DFT results

formula, space group, measured, functional, result
Ca4LaO(BO3)3, Cm, -, r2SCAN, isotropic shear modulus 41.5 GPa; isotropic Young's modulus 110 GPa; elastic constant C11 160 GPa; elastic constant C12 68.7 GPa; elastic constant C44 33.5 GPa; elastic constant C66 49.2 GPa
β-PbF2, -, "shear modulus 22.7 GPa (β), Young's modulus 60.6 GPa (β), Poisson's ratio 0.334 (fluorite, 298 K, Hill average of single-crystal elastic constants, resonance), C11 88.8 GPa (cubic, single crystal, 300 K), C12 47.2 GPa (cubic, single crystal, 300 K)", r²SCAN+rVV10, isotropic shear modulus 24.6 GPa; isotropic Young's modulus 67.0 GPa; isotropic Poisson's ratio 0.362; elastic constant C11 116 GPa; elastic constant C12 63.3 GPa; elastic constant C13 63.3 GPa